DFT results

Mg2ZnNi in P4/mmm by PET-OMat-S (machine-learned potential) => lowest optical phonon at the zone centre (negative if imaginary) 47.07 cm⁻¹
cubic ZnS, ε$_{biax}$ = +1.6% in the (110) plane by PET-MAD-S 1.6 (machine-learned potential) => lowest optical phonon at the zone centre (negative if imaginary) 264.0 cm⁻¹, mean lattice thermal conductivity at 300 K 34.70 W/(m K), mean lattice thermal conductivity at 300 K with a single isotope of each element 37.92 W/(m K); vs lab value: unstrained ZnS (F-43m): thermal conductivity 27 W/(m K) (m-ZnS grade)
KNa2P in Pmmn, +1.5% biaxial strain in the (001) plane by LDA => lowest optical phonon at the zone centre (negative if imaginary) 49.65 cm⁻¹
Ca$_2$Sc$_2$O$_5$ in C2/m by PBEsol => lowest optical phonon at the zone centre (negative if imaginary) 152.6 cm⁻¹, mean electronic relative permittivity 4.264, long-wavelength refractive index (mean over directions) 2.065
La$_3$Y$_3$InGa$_2$Ge$_3$ in C2, ε$_{biax}$ = -3% in the (001) plane by r²SCAN => lowest optical phonon at the zone centre (negative if imaginary) 67.98 cm⁻¹
RbAcSe$_2$ in P6$_3$/mmc by PBEsol => lowest optical phonon at the zone centre (negative if imaginary) 25.89 cm⁻¹, mean electronic relative permittivity 5.030, long-wavelength refractive index (mean over directions) 2.243, birefringence (extraordinary less ordinary index) -0.252
TiW2CN2 in P3m1 by r²SCAN => lowest optical phonon at the zone centre (negative if imaginary) 119.5 cm⁻¹
CuAgBi in P6$_3$mc by HSE06 => lowest optical phonon at the zone centre (negative if imaginary) 37.10 cm⁻¹
CsGaPH in P3m1 by PET-MAD-S 1.6 (machine-learned potential) => lowest optical phonon at the zone centre (negative if imaginary) 71.67 cm⁻¹
Y2H2SeS3 in Pm, +1.5% uniaxial strain along [010] by r2SCAN+D3(BJ) => lowest optical phonon at the zone centre (negative if imaginary) 62.93 cm⁻¹
ordered Na$_{1.5}$Li$_{0.5}$Se in P$\bar{4}$m2 by BEEF-vdW (remark: doubtful: the result may have an error that comes from the set-up or the analysis) => lowest optical phonon at the zone centre (negative if imaginary) -254.0 cm⁻¹
Ag$_5$Sn in C2 by PBEsol => lowest optical phonon at the zone centre (negative if imaginary) 69.74 cm⁻¹, electron-phonon coupling constant λ 0.304, electrons' mean free path at 300 K 15.43 nm
CsLiTeCl6 in P312 by r²SCAN => lowest optical phonon at the zone centre (negative if imaginary) 36.76 cm⁻¹, mean electronic relative permittivity 2.876, long-wavelength refractive index (mean over directions) 1.696, birefringence (extraordinary less ordinary index) -0.116
AgInSnTe$_4$ in I$\bar{4}$ by LDA => lowest optical phonon at the zone centre (negative if imaginary) 44.31 cm⁻¹
Cu$_2$Ag$_3$ in Immm, lattice fixed to that of Au$_2$Ag$_3$ by PBEsol => lowest optical phonon at the zone centre (negative if imaginary) 37.74 cm⁻¹
Mg2PAs3 in Cmc21 by r²SCAN => lowest optical phonon at the zone centre (negative if imaginary) 49.25 cm⁻¹